Calculated properties

formula & symmetry & case & theory & remark & surface energy γ [J m-2] \\
\hline
LaRu2SiAs & I4mm & (100) surface, 6.3 Å film & HSE & doubtful: it includes the strain energy of another functional's geometry & 2.00 \\
La-Rh-In compound La2Rh2In & P4/mbm, no. 127 & (100) surface, 7.6 Å film & r2SCAN+SOC & - & 0.97 \\
Y5SnSe4 & I4/m & (100) surface, 9.2 Å film & SevenNet-0 (machine-learned potential) & - & 0.65 \\
Ta-Nb-Ru compound Ta5Nb4Ru & P4/mmm, no. 123 & (101) surface, 9.5 Å film & GGA-PBEsol & - & 2.87 \\